Calculated properties

Within r2SCAN+rVV10, rhombohedral NH4Be2(BO3)F2 (ABBF) (space group R3, #146) is found to have an elastic constant (C11) of 243 GPa, an elastic constant (C12) of 69.9 GPa, an elastic constant (C13) of 23.0 GPa, an elastic constant (C33) of 34.6 GPa, an elastic constant (C44) of 22.0 GPa and an elastic constant (C14) of 10.8 GPa.
MnPdAuAl (space group F-43m) was studied in r2SCAN, where its site moments (Mn) equals 4.11 μB, its site moments (Pd) equals 0.11 μB, its site moments (Au) equals 0.06 μB and its site moments (Al) equals -0.04 μB.
cubic IrPtCuGa (space group F-43m, #216) was studied in r2SCAN, where its absorption of a small sphere in water (400 to 700 nm) equals 16 μm²/μm³ and its absorption of a small sphere in water (700 to 1350 nm) equals 5.5 μm²/μm³.
tetragonal NbCo9Al2 (space group P4/mmm, #123) was studied in r2SCAN, where its reflectance (450 nm) equals 56 %, its reflectance (550 nm) equals 55 %, its reflectance (633 nm) equals 58 % and its reflectance (650 nm) equals 58 %.
Within r2SCAN, Na4Cd3PaO8 (space group R-3m) is found to have a mean Bader basin volume (Na) of 8.2 Å³, a mean Bader basin volume (Cd) of 14.3 Å³, a mean Bader basin volume (Pa) of 15.3 Å³ and a mean Bader basin volume (O) of 15.2 Å³.
Within r2SCAN+rVV10, tetragonal RbK2AgO (space group P4/mmm, #123) is found to have an electron mass (in the ab plane) of 0.50 m_e and an electron mass (along c) of 0.27 m_e.
rhombohedral Ca4Ag2Sn (space group R-3m, #166) was studied in r2SCAN, where its bulk modulus equals 32 GPa.
orthorhombic Sc6Ga2Al (space group Immm, #71) was studied in r2SCAN, where its net magnetic moment equals 0.0 μB/atom.
triclinic PbInTiBr6 (space group P1, #1) was studied in r2SCAN+U+rVV10, where its energy above hull equals 27 meV/atom, its density equals 5.11 g/cm³ and its formation energy with spin-orbit coupling equals -1.096 eV/atom.
orthorhombic SrNp(PO4)2 (space group Cmce, #64) was studied in r2SCAN, where its net magnetic moment equals 0.0 μB/atom.
Ag9In4 (space group P-43m) was studied in r2SCAN, where its bulk modulus equals 89 GPa.
orthorhombic SrPd3Ge (space group Imma, #74) was studied in r2SCAN, where its interband ε2 (3 eV) equals 12 and its interband ε2 (5 eV) equals 4.4.
Within r2SCAN, hexagonal Mg14ZrSn (space group P-6m2, #187) is found to have an electrons outside the atoms per formula unit of 0.30.
tetragonal Ba2Pt4InSn3 (space group P-4m2, #115) was studied in r2SCAN, where its field gradient Vzz (Ba) equals 1.79 ×10²¹ V/m², its field gradient's asymmetry (Ba) equals 0.72, its quadrupole coupling size (Ba) equals 10.2 MHz, its highest NQR line (Ba) equals 5.53 MHz, its field gradient Vzz (In) equals 1.15 ×10²¹ V/m² and its field gradient's asymmetry (In) equals 0.00.
tetragonal Ti2RuCu (space group P4/mmm, #123) was studied in r2SCAN, where its unscreened plasma energy of free electrons equals 4.27 eV, its least unscreened plasma energy over polarisations equals 4.09 eV, its lowest plasmon equals 14.19 eV, its sunlight absorbed by an opaque piece equals 45 %, its daylight through a 10 nm film equals 24 % and its width of hyperbolic range equals 0.00 eV.
Within r2SCAN+U, monoclinic Ni17O4(AsO6)2(AsO4)4 (space group P2/m, #10) is found to have an electron mass (at 16° from [101]) of 0.41 m_e, an electron mass (along b) of 0.42 m_e and an electron mass (at 13° from [10−1]) of 0.43 m_e.
monoclinic Na4MnN3 (space group C2/c, #15) was studied in r2SCAN shifted to the HSE06 gap, where its onset of direct absorption at 1 per μm equals 3.01 eV, its theoretical onset above band gap equals 0.02 eV, its onset of direct absorption at 10 per μm equals 4.51 eV, its direct absorption at 589 nm equals 0.00 per μm and its efficiency of an ideal solar cell 0.5 μm thick by direct absorption equals 4.0 %.
Within r2SCAN shifted to the HSE06 gap, orthorhombic Ca3SiAs4 (space group Pnma, #62) is found to have a refractive index at 589 nm (along a) of 5.10, a refractive index at 589 nm (along b) of 5.06 and a refractive index at 589 nm (along c) of 4.34.
monoclinic LaEuI4 (space group C2/c, #15) was studied in r2SCAN+rVV10, where its hole mass (along c) equals 0.12 m_e, its hole mass (normal to the bc plane) equals 16 m_e and its hole mass (along b) equals 19 m_e.
Within r2SCAN, monoclinic La4IrGe (space group P21/m, #11) is found to have a resistivity times mean free path along worst axis of 35.6 ×10⁻¹⁶ Ω m² and a spin polarisation of current of -2 %.
triclinic KMnBr4 (space group P-1, #2) was studied in HSE06, where its theoretical least direct gap equals 1.43 eV.
Within r2SCAN+rVV10, Ra4SbBr4 (space group C2/m) is found to have a reflectance (450 nm) of 14 %, a reflectance (550 nm) of 15 %, a reflectance (633 nm) of 11 % and a reflectance (650 nm) of 11 %.
orthorhombic Ba7TiN6 (space group Pbcn, #60) was studied in r2SCAN, where its mean Bader charge (Ba) equals 1.27 e, its mean Bader charge (Ti) equals 1.89 e and its mean Bader charge (N) equals -1.80 e.
Within HSE06, monoclinic Ca3LaMn4O12 (space group Pm, #6) is found to have a theoretical gap of one spin of 3.89 eV.